{"formula": "Ga4InN2As3", "sg": "R3m", "case": "uniaxial strain ∥ [11-20]: -1.2%", "xc": "PET-MAD-S 1.6 (machine-learned potential)", "energy difference ΔE with respect to the unstrained lattice [meV/atom]": 0.662, "axial stress under uniaxial loading (tensile positive) [GPa]": -0.905}
{"formula": "Ga3Al2As5", "sg": "I-4m2", "case": "-1% biaxial strain in the (001) plane", "xc": "DFT (PBEsol)", "energy difference ΔE with respect to the unstrained lattice [meV/atom]": 1.723, "direction-averaged in-plane stress σip (positive for tension) [GPa]": -1.155}
{"formula": "Sn2CrHf6", "sg": "P-62m", "case": "(10-10) biaxial strain, ε = +3.6%", "xc": "MACE-MPA-0 (machine-learned potential)", "energy difference ΔE with respect to the unstrained lattice [meV/atom]": 24.61, "direction-averaged in-plane stress σip (positive for tension) [GPa]": 5.009}
{"formula": "Cs2SiF6", "sg": "Fm-3m", "case": "(111) biaxial strain, ε = -1%", "xc": "DFT (PBEsol)", "energy difference ΔE with respect to the unstrained lattice [meV/atom]": 0.361, "direction-averaged in-plane stress σip (positive for tension) [GPa]": -0.289}